Calculated properties

Formula	Case	Method	Remark	Result
layered hexagonal GaN (layers constrained to be planar) co-doped with 2.08% Zn on the cation sublattice and 2.08% O on the anion sublattice	fully relaxed Ga₄₇ZnN₄₇O supercell, one special quasi-random structure	r2SCAN+rVV10	-	effective coordination number around Ga 3.5; mean bond distance of Ga to its bonded neighbours 1.934 Å; effective coordination number around Zn 3.4; mean bond distance of Zn to its bonded neighbours 1.990 Å; effective coordination number around N 3.5; mean bond distance of N to its bonded neighbours 1.934 Å
P21/c HfO₂ with 9.38% of the cations replaced by Ga and 9.38% by P	fully relaxed Hf₂₆Ga₃P₃O₆₄ supercell, one special quasi-random structure	r2SCAN+rVV10	-	effective coordination number around Ga 5.1; mean bond distance of Ga to its bonded neighbours 1.972 Å; effective coordination number around Hf 6.3; mean bond distance of Hf to its bonded neighbours 2.109 Å; effective coordination number around P 4.0; mean bond distance of P to its bonded neighbours 1.552 Å
wurtzite Ga0.75Sc0.25N with In on 8.33% of the cation sites	stress-free, one quasi-random Ga32Sc12In4N48 cell	r2SCAN+rVV10	-	effective coordination number around Ga 4.0; mean bond distance of Ga to its bonded neighbours 1.959 Å; effective coordination number around In 4.0; mean bond distance of In to its bonded neighbours 2.127 Å; effective coordination number around Sc 4.0; mean bond distance of Sc to its bonded neighbours 2.080 Å
wurtzite-type GaN	film orientation (0001), biaxial strain ε = 0%	r2SCAN+rVV10	-	effective coordination number around Ga 4.0; mean bond distance of Ga to its bonded neighbours 1.944 Å; effective coordination number around N 4.0; mean bond distance of N to its bonded neighbours 1.944 Å
zinc-blende-type GaN alloyed with Mg and Si at cation fractions of 4.17% and 4.17%, respectively	fully relaxed Ga₄₄Mg₂Si₂N₄₈ supercell, one special quasi-random structure	r2SCAN+rVV10	-	effective coordination number around Ga 4.0; mean bond distance of Ga to its bonded neighbours 1.943 Å; effective coordination number around Si 4.0; mean bond distance of Si to its bonded neighbours 1.774 Å; effective coordination number around Mg 4.0; mean bond distance of Mg to its bonded neighbours 2.026 Å
antipolar orthorhombic (Pbca) Hf0.5Zr0.5O2 with Ga on 6.25% of the cation sites and compensating vacancies on 1.56% of the O sites	clamped to the polar phase's (001) plane at +2% biaxial strain, in its own lowest orientation, one quasi-random Hf15Zr15Ga2O63 cell	r2SCAN+rVV10	-	effective coordination number around Ga 4.9; mean bond distance of Ga to its bonded neighbours 1.986 Å; effective coordination number around Hf 6.8; mean bond distance of Hf to its bonded neighbours 2.146 Å; effective coordination number around Zr 6.6; mean bond distance of Zr to its bonded neighbours 2.154 Å
antipolar orthorhombic (Pbca) ZrO2 with Ga on 3.12% of the cation sites and F on 1.56% of the anion sites	stress-free, one quasi-random Zr31GaO63F cell	r2SCAN+rVV10	-	effective coordination number around Ga 5.2; mean bond distance of Ga to its bonded neighbours 2.014 Å; effective coordination number around Zr 6.8; mean bond distance of Zr to its bonded neighbours 2.148 Å; effective coordination number around O 3.4; mean bond distance of O to its bonded neighbours 2.142 Å
t-Hf₀.₅Zr₀.₅O₂ (space group P42/nmc) co-doped with 6.25% Y and 6.25% Ga on cation sites plus 3.12% compensating V_O per O site	fully relaxed Hf₁₄Zr₁₄Y₂Ga₂O₆₂ supercell, one special quasi-random structure	r2SCAN+rVV10	the tetragonal cell is distorted, and is tetragonal only on average	effective coordination number around Ga 4.0; mean bond distance of Ga to its bonded neighbours 1.891 Å; effective coordination number around O 3.2; mean bond distance of O to its bonded neighbours 2.128 Å
rocksalt-structured GaN with 16.7% of its cation sites taken by Ca and 8.33% by Ta	fully relaxed Ga₃₆Ca₈Ta₄N₄₈ supercell, one special quasi-random structure	r2SCAN+rVV10	-	effective coordination number around Ga 4.5; mean bond distance of Ga to its bonded neighbours 2.040 Å; effective coordination number around Ta 5.2; mean bond distance of Ta to its bonded neighbours 2.068 Å; effective coordination number around Ca 5.7; mean bond distance of Ca to its bonded neighbours 2.411 Å
wurtzite GaN with 25% Dy on the cation sublattice	fully relaxed Ga₃₆Dy₁₂N₄₈ supercell, one special quasi-random structure	r2SCAN+rVV10	-	effective coordination number around Ga 4.0; mean bond distance of Ga to its bonded neighbours 1.965 Å; effective coordination number around Dy 4.0; mean bond distance of Dy to its bonded neighbours 2.231 Å; effective coordination number around N 3.7; mean bond distance of N to its bonded neighbours 1.998 Å
GaN (wurtzite), Be content 16.7% and Ti content 16.7% of cation sites	fully relaxed Ga₃₂Be₈Ti₈N₄₈ supercell, one special quasi-random structure	r2SCAN+rVV10	-	effective coordination number around Ga 4.0; mean bond distance of Ga to its bonded neighbours 1.940 Å; effective coordination number around Be 3.8; mean bond distance of Be to its bonded neighbours 1.802 Å; effective coordination number around Ti 4.0; mean bond distance of Ti to its bonded neighbours 1.920 Å
GaN with 8.33% cation-site Lu doping in the layered-hexagonal (h-BN-type) phase, layers held planar	lattice-matched in plane to wurtzite (0001), biaxially strained by 0%, one SQS supercell (Ga₄₄Lu₄N₄₈)	r2SCAN+rVV10	-	effective coordination number around Ga 3.1; mean bond distance of Ga to its bonded neighbours 1.849 Å; effective coordination number around Lu 4.3; mean bond distance of Lu to its bonded neighbours 2.132 Å; effective coordination number around N 3.0; mean bond distance of N to its bonded neighbours 1.857 Å
anatase TiO₂:Ga (2 Ga replacing Ti, 1 O vacancy, 16-formula-unit cell)	lowest-energy configuration in the search, zero-stress geometry, symmetry P2/m	r2SCAN+rVV10	not checked against measurements; its symmetry isn't settled	effective number of nearest neighbors around Ga 5; max. Ga displacement from ideal site 0.29 Å; max. O displacement from ideal site 1.21 Å
layered hexagonal (held flat) GaN with B on 16.7% of the cation sites	clamped to the wurtzite phase's (0001) plane at 0% biaxial strain, one quasi-random Ga40B8N48 cell	r2SCAN+rVV10	-	effective coordination number around Ga 3.2; mean bond distance of Ga to its bonded neighbours 1.867 Å; effective coordination number around B 2.9; mean bond distance of B to its bonded neighbours 1.486 Å; effective coordination number around N 2.5; mean bond distance of N to its bonded neighbours 1.712 Å
polar o-ZrO₂ co-doped with cation-site Ga (6.25%) and anion-site F (3.12%)	fully relaxed Zr₃₀Ga₂O₆₂F₂ supercell, one special quasi-random structure	r2SCAN+rVV10	-	effective coordination number around Ga 4.6; mean bond distance of Ga to its bonded neighbours 1.957 Å; effective coordination number around Zr 6.6; mean bond distance of Zr to its bonded neighbours 2.140 Å; effective coordination number around O 3.3; mean bond distance of O to its bonded neighbours 2.128 Å
wurtzite GaN with 8.33% Yb on the cation sublattice	fully relaxed Ga₄₄Yb₄N₄₈ supercell, one special quasi-random structure	r2SCAN+rVV10	-	effective coordination number around Ga 4.0; mean bond distance of Ga to its bonded neighbours 1.951 Å; effective coordination number around Yb 4.0; mean bond distance of Yb to its bonded neighbours 2.162 Å; effective coordination number around N 3.9; mean bond distance of N to its bonded neighbours 1.959 Å